Calculated properties

Formula  Space group  Case  Theory  Remark  Result
initially bare tetragonal SrTiO3(001), TiO2-ended, after replacing 0.8 O per nm² by 2 F each  -  1.21 nm² cell  HSE06//r2SCAN+rVV10  -  E_vac(modified) − E_vac(unmodified), each relative to the potential deep in the slab 0.45 eV
GaSb  F-43m  substitutional P on the Sb site at the Sb-core 90° Shockley partial, Burgers vector 1/6⟨112⟩, line along ⟨110⟩, glide plane (111), core structure: glide set, with the double-period reconstruction, one defect per 17.3 Å of line  r²SCAN  -  d_NN(P) at the dislocation core, q = 0 2.36 Å; Löwdin charge on P at the dislocation core in charge state 0 -0.04 e; lowest-energy site to core center distance (q = 0) 4.9 Å; excess Voronoi cell volume in the defect-free core at its preferred segregation site (charge state 0) -5.3 %
polar orthorhombic (Pca21) ZrO₂ with Sc on 12.5% of the cation sites and Mo on 6.25% of the cation sites  -  unstressed, a single quasi-random Zr₂₆Sc₄Mo₂O₆₄ supercell, uniform P reversal in which polar and spacer layers trade places  r2SCAN+rVV10  not checked against measurements  relative energy of the reversed state (initial state = 0, dopants not redistributed) -0.8 meV per formula unit; c-axis spontaneous polarization, half the polarization change on switching 48.1 μC/cm²
CH3CNC(CH2)CH2 adsorbed on Al/Cu-terminated θ-CuAl2(101)  -  -  rev-vdW-DF2  -  total net Bader charge summed over the adsorbate atoms -1.71 e; ΔΦ_ads at an area of 1.41 nm² per adsorbate -0.53 eV; largest harmonic frequency of the adsorbed species 3148 cm⁻¹
amorphous InGaZnO₄ with 6.9 OH/nm²  -  band of the In-O stretch of OH bonded to Ga and In (mixed with the Ga-O stretch of OH bonded to Ga and In; one mode per cell) at the reacting site after the step O-H* + AlMe3 → O-AlMe2* + CH4, 1.2 nm² per periodic cell  rev-vdW-DF2  not checked against measurements; one small patch, and a learned potential made the glass; the product may have lower forms; less sure, as it couples to atoms that were held  infrared band strength per cell for out-of-plane polarisation 2.3 km/mol
S diffusion into the Si-terminated CoSi₂(111) surface  -  2.0 S/nm², most stable site at depth ≤ 2.58 Å → most stable site at 2.58–5.16 Å depth  RPBE on rescaled rev-vdW-DF2 geometries  not checked against measurements; the thin clean slab is slightly more stable with its upper planes slid; metastable, as a structure with a displaced host atom lies over 1 eV lower; the saddle leads to a state with a displaced host atom; not the effective barrier, as the route passes a lower minimum that would trap the atom  energy of the saddle point relative to the starting site, without zero-point energy 0.01 eV
exchange reaction HfH₃F(g) + SiH₄(g) → HfH₄(g) + SiH₃F(g)  -  -  ωB97X-D3(BJ)  -  entropy of activation at 298 K with respect to the free reactants (singlet channel, 1 bar standard state) -122.9 J/(mol K); zero-point vibrational energy contribution to the enthalpy of activation from separated reactants along the singlet path 6.3 kJ mol⁻¹
Ti₂AlN  P6₃/mmc  Pt diffusion by exchange with a vacancy, occupying the Al lattice site, associated with a missing Al atom  RPBE on r2SCAN geometries  the same calculation in r2SCAN missed its lab check; diffusion in real samples may be far faster  diffusion activation energy at the equilibrium vacancy concentration, bulk Al reference 3.70 eV